ThPtAs in P3m1 was studied in r2SCAN meta-GGA, where its ħω_p equals 3.53 eV, its v_F,rms equals 4.09 ×10⁵ m/s, its ρ_0 × λ equals 17.6 ×10⁻¹⁶ Ω m², its ħω_p,min equals 2.90 eV, its largest principal plasma frequency equals 4.55 eV and its product of bulk resistivity and mean free path (ρ_0λ) along the optimal axis equals 10.8 ×10⁻¹⁶ Ω m².
Y2MnGa8 in P4/mmm was studied in r2SCAN meta-GGA, where its d ln M/d ln V equals 1.09 and its K equals 72.5 GPa.
BaSrLaBiO6 in P222 was studied in r2SCAN meta-GGA, where its average volume per atom equals 16.6 Å3/atom.
RuK2Rb2O4 in C2/m was studied in r2SCAN shifted to the HSE06 gap, where its calculated onset–gap separation (E_onset − E_gap) equals 0.03 eV, its direct absorption onset at α = 10 μm⁻¹ equals 2.87 eV, its α_dir(589 nm) equals 0.00 per μm and its ideal solar cell efficiency η (thickness L = 0.5 μm, direct absorption) equals 6.5 %.
SnNi2Sc in P6_3/mmc was studied in r2SCAN meta-GGA, where its bare conduction-electron plasma energy E_p equals 4.34 eV, its lowest bare plasma energy over all polarisations equals 2.99 eV, its energy of the lowest-lying plasmon equals 14.34 eV, its percentage of solar radiation absorbed by an opaque slab equals 45 %, its visible light transmittance of a 10 nm film equals 34 % and its spectral width of the hyperbolic regime equals 0.00 eV.
Within HSE06 hybrid DFT, Sm3CeK3S8 in R-3m (remark: 4f levels left out) is found to have a calculated band gap of 2.57 eV.
CsNpS2O8 in P2_1/c was studied in r2SCAN meta-GGA, where its magnetic moment on the neptunium atom equals 3.55 μB.
Mg2In5Ga2 in P-1 was studied in r2SCAN meta-GGA, where its interband contribution to ε_2 at 0.5 eV equals 175, its interband contribution to ε_2 at 0.75 eV equals 106, its interband contribution to ε_2 at 1 eV equals 69, its interband contribution to ε_2 at 1.25 eV equals 47, its interband contribution to ε_2 at 1.5 eV equals 35 and its interband contribution to ε_2 at 2 eV equals 20.